1. tetragonal Hf2ZrTi7Zn10 (space group I4mm, #107): HSE06 (remark: doubtful: it includes the strain energy of another functional's geometry) E_f -0.18 eV per atom
2. tetragonal TaRh2Al (space group P4/mmm, #123): r²SCAN+SOC average DOS within approximately ±0.2 eV of the Fermi level 0.484 states/eV per atom, Fermi-surface average of v_F 6.078 10⁵ m/s
3. rhombohedral Zr6Mn7 (10-11) (space group R-3m, #166), 8.4 Å film: PBEsol (remark: doubtful: the cells may be in different spin or electronic states, so their differences needn't come from the stated change) average DOS within approximately ±0.2 eV of the Fermi level 1.237 states/eV per atom
4. orthorhombic PbCdSnTe3 (100) (space group Imm2, #44), 8.8 Å film: HSEsol+SOC (remark: doubtful: it includes the strain energy of another functional's geometry) surface formation energy 0.30 J/m^2
5. rhombohedral YCd2BiO6 (space group R3, #146), neutral Bi monovacancy (VBi), 40-atom cell: r2SCAN net magnetic moment of the simulation cell (spin only) 5 μB, largest atomic spin magnetic moment 0.833 μB
6. tetragonal BaTiO3, Rb-on-Ba substitution (RbBa), 1 in 8: PET-OMat-S (machine-learned potential) substitutional energy 3.78 eV
7. monoclinic Cs2PtP2 (space group C2/c, #15), C-on-P substitution (CP), 1 in 12: PBEsol length of lattice vector a 6.677 Å, b 14.67 Å, unit cell dimension c 6.203 Å, mean distance between the dopant and its 3 nearest neighbours 1.958 Å, atomic volume change ΔΩ/Ω_0 -1.316 %
8. Ba2AgO6I (space group R-3), Br substituting for I, 1 in 4: r2SCAN (remark: doubtful) mean distance between the dopant and its 6 nearest neighbours 1.839 Å
9. Ca3Zn2As4 (space group C2/m), (010) surface, 6.2 Å film: SevenNet-l3i5 (machine-learned potential) surface formation energy 0.67 J/m^2
10. Ti5WRu6, film, in (001) orientation,, about 13 Å thick ({110} on the underlying cubic axes), with Ir for the outermost Ru: SG4 computed energy band gap 0.00 eV
11. Ti2Ta2Ru3Cu (space group R3m): MACE-MPA-0 (machine-learned potential) bulk modulus B_0 187 GPa
12. In8Te3Se2S3 (space group Cm): PBEsol average DOS within approximately ±0.4 eV of the Fermi level 0.436 states/eV per atom
13. tetragonal Mn2Fe5Ni7 (space group P4/mmm, #123), Co-on-Ni substitution (CoNi) (site 1 of 4), 14.3% Co: LDA average DOS within approximately ±0.4 eV of the Fermi level 1.223 states/eV per atom, DOS spin polarization near E_F -1.60 %, net magnetic moment of the simulation cell (spin only) 16.21 μB, largest atomic spin magnetic moment 2.389 μB
14. monoclinic TaMnFe2Co4As4 (space group Pm, #6): SevenNet-l3i5 (machine-learned potential) bulk modulus B_0 134 GPa
15. Ge2MnSe4 (space group R-3m): r²SCAN+rVV10 average DOS within approximately ±0.4 eV of the Fermi level 0.340 states/eV per atom, DOS spin polarization near E_F 42.47 %, largest atomic spin magnetic moment 3.938 μB
16. Ba3In2Bi4, (010) film, about 7 Å thick (on the ordered crystal's own axes): HSE12s (remark: doubtful: this k-mesh is coarse for a metal) EA 3.10 eV